Calculations on spinel Y₂CdS₄ with r²SCAN+rVV10 yield a Pugh's ductility index (B/G) of 3.00, a speed of longitudinal sound waves of 5.06 km/s, a shear wave velocity of 2.43 km/s, a mean sound velocity v_m of 2.73 km/s, a Debye temp. of 278 K and an amorphous limit of the lattice thermal conductivity of 0.64 W/(m·K).

With DFT (r2SCAN), we obtain for TaNb4Ga3 (I4/mcm) (remark: metallic, and in good metals electrons carry most of the heat) a Pugh's ductility index (B/G) of 2.00, a speed of longitudinal sound waves of 5.63 km/s, a shear wave velocity of 3.09 km/s, a mean sound velocity v_m of 3.44 km/s, a Debye temp. of 400 K and an amorphous limit of the lattice thermal conductivity of 1.0 W/(m·K).

With DFT (r2SCAN), we obtain for HfPt₅ (Cmmm, #65) (remark: metallic, and in good metals electrons carry most of the heat) a Pugh's ductility index (B/G) of 2.82, a speed of longitudinal sound waves of 4.26 km/s, a shear wave velocity of 2.09 km/s, a mean sound velocity v_m of 2.35 km/s, a Debye temp. of 278 K and an amorphous limit of the lattice thermal conductivity of 0.74 W/(m·K).

Calculations on C28H32Cl2MnN8O2 (P-1) with r²SCAN+rVV10 yield a Pugh's ductility index (B/G) of 2.22, a speed of longitudinal sound waves of 3.90 km/s, a shear wave velocity of 2.07 km/s, a mean sound velocity v_m of 2.31 km/s, a Debye temp. of 323 K and an amorphous limit of the lattice thermal conductivity of 0.98 W/(m·K).